{"formula": "CeVO4", "sg": "C2/c", "case": "cell parameters taken from CeNbO4", "xc": "SOGGA", "net moment [μB per atom]": 0.17}